We ran r2SCAN meta-GGA on Ti₆Zr₃SbO₂₀ [P1, No. 1] and found that its shear modulus is 75 GPa and its Young's modulus is 196 GPa.
We ran r2SCAN+rVV10 on CsAgZn12Al2 [P-62m] and found that its density is 6.15 g/cm³, its energy above competing phases is 46 meV/atom, its cohesive energy is 1.97 eV/atom and its states at Fermi level is 0.20 per eV per atom.
We ran DD-r2SCANH with spin-orbit coupling on CsMgCl₃ (cesium magnesium chloride) [P6₃/mmc, No. 194] and found that its excess of the least direct gap over the band gap by DD-r2SCANH is 0.00 eV.
We ran r2SCAN meta-GGA on Pt₇MgLu₆(11-20) [R-3, No. 148] and found that its surface energy is 1.29 J/m².
We ran r2SCAN meta-GGA on Ir₁₅Pd₂Ag₁₅S₃₂ [P2/m, No. 10] and found that its bulk modulus is 107 GPa.
We ran r2SCAN meta-GGA on La₅Ba₂As₃S₄ [I4/mmm, No. 139] and found that its theoretical band gap is 0.00 eV.
We ran r2SCAN+U on Ni₄SrO₈(01-12) [R-3m, No. 166] and found that its surface energy is 0.87 J/m².
We ran HSE06 hybrid DFT on Cs2SiP2 [Ibam] and found that its theoretical least direct gap is 2.46 eV, its theoretical band gap with spin-orbit coupling is 2.03 eV, its density is 3.51 g/cm³ and its energy above competing phases is -135 meV/atom.
When Li₅SbTe(101) [P4/mmm, No. 123] is calculated with HSE06, as a correction to r2SCAN+rVV10, the ionisation energy by HSE06 is 3.37 eV and the electron affinity by HSE06 at the most stable face is 2.08 eV.
We ran r2SCAN+U on TaWO5 [C2/c] and found that its density is 8.67 g/cm³ and its energy above competing phases is 29 meV/atom.
When the (20-25) surface of Hf2W3Ru [R-3m] is calculated with r2SCAN meta-GGA, the work function is 3.94 eV.
When KP₄N₇ [Pnma, No. 62] is calculated with HSE06 hybrid DFT, the theoretical least direct gap is 5.41 eV.
We ran r2SCAN meta-GGA on BeIr₂Fe [Fm-3m, No. 225] and found that its density is 15.21 g/cm³, its energy above competing phases is 20 meV/atom, its cohesive energy is 6.04 eV/atom and its states at Fermi level is 0.35 per eV per atom.
When Co2Sc3AlO8 [P4332] is calculated with r2SCAN+U, the volume is 11.3 Å³ per atom.
We ran HSE06 hybrid DFT on WNbCsN₄ [R-3m, No. 166] and found that its theoretical least direct gap is 2.81 eV.
When In₃Y₇O₂(010) [Cmmm, No. 65] is calculated with RPBE (remark: on (010), next to Y), the barrier to splitting gaseous N2 in RPBE is 0.79 eV.